formula, symmetry, case, method, remark, E_surf [J/m2]
TiRhCu, I4mm, "(110) surface, 8.9 Å film", r²SCAN+SOC, doubtful: it includes the strain energy of another functional's geometry, 1.97
(1 0 0) Mo4 Zr1 surface, "I4/m, No. 87", 10.7 Å thick film, PBEsol, -, 2.82
(101̄0) Fe1 Nb2 V3 surface, "P6₃/mmc, No. 194", 4.3 Å thick film, PET-OMat-S (machine-learned potential), -, 2.57
(1 0 0) Si2 Ti1 Zr1 surface, "Pmn2₁, No. 31", 5.6 Å thick film, PBEsol, -, 2.07
(0 0 1) Ge2 La1 Pt1 surface, "Cmcm, No. 63", 8.8 Å thick film, SG4, doubtful: it includes the strain energy of another functional's geometry, 1.16
MgMo4Ir5, P4/mmm, "(110) surface, 7.8 Å film", HSE03, doubtful: it includes the strain energy of another functional's geometry, 3.10
(1 1 0) Rh1 Sn1 Zn1 surface, "F4̄3m, No. 216", 6.4 Å thick film, r2SCAN, -, 1.14
(0 1 0) Hg2 O1 Rb4 surface, "C2/m, No. 12", 6.3 Å thick film, HSE06, doubtful: it includes the strain energy of another functional's geometry, 0.16